Calculated properties

* Zr2RuPtNi2Si4 [C222]: DFT (PBE) mean atomic volume 14.9 Å³ per atom
* WSeTe [P-3m1], freestanding sheet, 1-layer-thick film: HSE06@PBE computed lowest direct band-gap energy E_dir 2.098 eV